Ti2PdCu [Pmmm, No. 47]
functional: r2SCAN meta-GGA
heat of formation: -0.31 eV per atom

ZrRh2 [Pnma, No. 62]
functional: r2SCAN meta-GGA
heat of formation: -0.80 eV per atom